HSEsol gives monoclinic nickel diphosphide [C2/c, monoclinic] a formation enthalpy of -0.54 eV/atom. In the lab, it shows a formation enthalpy of -129.3 kJ/mol (298 K, relative to white phosphorus).
r2SCAN meta-GGA predicts that rutile stannic oxide has a formation enthalpy of -1.87 eV/atom. In the lab, SnO2 (P42/mnm) shows a formation enthalpy of -138.8 kcal/mol (rutile).